DFT-PBE run on Ca₃Ag intermetallic (Pm-3m) (remark: doubtful: the cell and its end members may not have kept one structure) finished: energy of mixing from Ca and Ag in the Fm-3m structure = -48.66 meV/atom